Calculated properties

Al$_{3}$Be (Pm$\bar{3}$m) | r2SCAN meta-GGA | magnetization M 0.00 μB per atom
TiZr$_{2}$Hf (P$\bar{6}$m2) | r2SCAN meta-GGA | magnetization M 0.00 μB per atom
AlRhDy$_{4}$ (F$\bar{4}$3m) | r2SCAN meta-GGA (remark: 4f moments left out) | magnetization M 0.00 μB per atom
Ga$_{2}$AuAgTe$_{4}$ (I$\bar{4}$) | r2SCAN meta-GGA | magnetization M 0.00 μB per atom
Li$_{2}$O$_{2}$ (Immm) | r2SCAN meta-GGA | magnetization M 0.00 μB per atom
AlTc$_{2}$Si$_{2}$ (I4/mmm) | r2SCAN meta-GGA | magnetization M 0.05 μB per atom
SbO$_{2}$H (Cmc2$_{1}$) | r²SCAN+D4 | magnetization M 0.00 μB per atom
YP$_{5}$ (P2$_{1}$/m) | r2SCAN meta-GGA | magnetization M 0.00 μB per atom
Ta$_{2}$Cu$_{3}$Tl$_{3}$S$_{8}$ (C2) | r2SCAN meta-GGA | magnetization M 0.00 μB per atom
ThNF (P4/nmm) | HSE06 hybrid DFT | magnetization M 0.00 μB per atom
RbNa2Nb3O9 (P6mm) | r²SCAN+rVV10 | magnetization M 0.00 μB per atom
antiperovskite Na$_{3}$HTe | r2SCAN meta-GGA | magnetization M 0.00 μB per atom
VLiP (P4/nmm) | GGA-PBEsol | magnetization M 0.00 μB per atom
BiSbO3 (R3m) | HSE06 hybrid DFT | magnetization M 0.00 μB per atom
HgAg$_{2}$I$_{4}$ (P$\bar{4}$2m) | r2SCAN meta-GGA | magnetization M 0.00 μB per atom
PtF$_{4}$ (Fdd2) | r²SCAN+rVV10 | magnetization M 0.00 μB per atom
InMgLi$_{2}$ (Fm$\bar{3}$m) | r2SCAN meta-GGA | magnetization M 0.00 μB per atom
H$_{3}$F$_{6}$N (P2$_{1}$) | r²SCAN+D4 | magnetization M 0.00 μB per atom
NaRbSeO$_{3}$ (P6$_{3}$mc) | r²SCAN+rVV10 | magnetization M 0.00 μB per atom
Pd$_{6}$Ca$_{5}$Ge$_{6}$ (Im$\bar{3}$m) | r2SCAN meta-GGA | magnetization M 0.00 μB per atom
KTlBi2S4 (Imma) | r²SCAN+rVV10 | magnetization M 0.00 μB per atom
BeZnGe$_{2}$N$_{4}$ (Pc) | r²SCAN+rVV10 | magnetization M 0.00 μB per atom
ZrPd (Cmcm) | GGA-PBEsol | magnetization M 0.00 μB per atom
AgMg$_{2}$Sr (Cmcm) | GGA-PBE | magnetization M 0.00 μB per atom
rock-salt PbTe (Fm-3m) | GGA-PBEsol | magnetization M 0.00 μB per atom
AlCdSbTe (Pca2$_{1}$) | r2SCAN meta-GGA | magnetization M 0.00 μB per atom
CaHBO$_{3}$ (P2$_{1}$) | r²SCAN+rVV10 | magnetization M 0.00 μB per atom
Cu₂TaCs₅P₄ (P2₁/c, monoclinic) | r2SCAN meta-GGA | magnetization M 0.00 μB per atom
Tl$_{2}$Na$_{2}$SiTe$_{4}$ (Ibam) | r²SCAN+rVV10 | magnetization M 0.00 μB per atom
chalcostibite CuSbS$_{2}$ | r²SCAN+rVV10 | magnetization M 0.00 μB per atom
Zn(OH)F (Pnma) | r²SCAN+rVV10 | magnetization M 0.00 μB per atom
PbLi$_{6}$Si$_{2}$ (P$\bar{3}$m1) | GGA-PBEsol | magnetization M 0.00 μB per atom